Calculated properties

According to DFT (r2SCAN), the (001) surface of Sc9O5Te5 (P4/n) (remark: on the O side of (001), next to Sc) has a H2 dissociation barrier starting from the gas-phase molecule at the r2SCAN level of 0.038 eV, a r2SCAN dissociative adsorption energy of H2 (adjacent fragments) of -1.48 eV and a transition-state energy E_TS for dissociative adsorption of H2 (r²SCAN) of 0.04 eV. According to the study of a molecule's splitting in DFT (r2SCAN, on a path from the gas that only a learned potential relaxed), Fe2CoAl8(40-1) surface (C2/m) (remark: on the first side of (40−1)) has a H2 dissociation barrier starting from the gas-phase molecule at the r2SCAN level of 0 eV.